{"compound": "H_O in a-InSbO (In:Sb = 5:1)", "method": "DD-PBE0", "remark": "a learned potential made the glass; not checked against measurements; leaves out levels buried in the valence band; some of its traps are shallow in r2SCAN, and may ionise in a larger cell", "σ of the occupied KS defect level over sites, charge -1 [eV]": 0.28}
{"compound": "P segregated to the coincidence interface between Rh(111) and TiN(001)", "system": "A = 1.00 nm² per solute, coincidence lattice of 16:11 surface meshes, azimuthal rotation 4.3°, TiN strained by 2.4% and -0.8%", "method": "PBEsol", "remark": "not checked against measurements; an idealized interface, with no sites tried inside the TiN", "impurity segregation energy from substitutional solution in bulk rhodium, energetically most favourable site (negative if bound) [eV]": -1.15}
{"compound": "OH adsorbed on AlN(10-10), with one F on each top Al and one H on each top N", "system": "coverage 1.08 per nm², intact", "method": "r2SCAN+rVV10", "remark": "a bond of the surface opens", "shortest bond from adsorbate O to surface Al [Å]": 1.81, "maximum change in O–H bond length upon adsorption [Å]": -0.013}
{"compound": "gas-phase complex formed between YCl3 and HN(CH3)2 before protolysis releases HCl and leaves Y(N(CH3)2)Cl2", "system": "multiplicity: singlet", "method": "ωB97X-D3(BJ)", "hydrogen–chlorine distance for the bond that the reaction forms [Å]": 3.64, "H–Cl Mayer BO (bond made in the reaction)": 0.00}
{"compound": "low-density amorphous SiO2 network", "system": "reaction Si-O + HCl → Si-Cl + H-O of one molecule with one Si-O bond, for cleavage of one 1.62 Å bond selected for a low transition-state energy, where the attacked Si has 4 O neighbors and the departing O has 2 Si neighbors, with an Si–O–Si angle of 129°", "method": "PBE0-D3(BJ) on r2SCAN+rVV10 geometries", "remark": "the glass is a bond-switching model", "calculated Γ-point band gap of the cell before the molecule is introduced [eV]": 8.24, "calculated supercell band gap at Γ with the unreacted molecule nearby [eV]": 7.79}
{"compound": "alpha-aluminum oxide", "space_group": "R-3c", "system": "Zn-F pair (Zn_{Al}–F_{O}), charge +1, spin 1/2, about C1 symmetry, nucleus: O with 3 Al at 1.84 to 1.95 Å and 1 Zn at 1.91 Å, 2.78 Å from the atom with the most spin", "method": "r2SCAN on HSE06 geometries", "remark": "in a test radical the isotropic part was over 25% off the all-electron value", "isotropic part of the ¹⁷O hyperfine tensor [MHz]": -8.02, "anisotropic ¹⁷O hyperfine coupling constant b (A∥ = a + 2b) [MHz]": -7.79}
{"compound": "Pt2Si", "space_group": "I4/mmm", "system": "free-standing 0.77 nm diameter [100] nanowire, 12 atoms per repeat, as Pt8Si4", "method": "PBEsol + non-self-consistent spin-orbit coupling on rescaled r2SCAN geometries", "g(E_F), electronic density of states per atom at the Fermi level [states/(eV atom)]": 0.926}
{"compound": "4H-silicon carbide", "system": "Ca at the C position (Ca_{C}), 4H polytype, C site of h type, +3 charge state, 1 unpaired electron, Ca moved off the substitutional position", "method": "HSE06", "remark": "rough, as its electronic state depends on the k-points", "on-site force constant of Ca along the softest direction [eV/Å²]": 5.0, "Ca self-force constant in the principal direction of intermediate stiffness [eV/Å²]": 14.4, "on-site force constant of Ca along the stiffest direction [eV/Å²]": 21.8}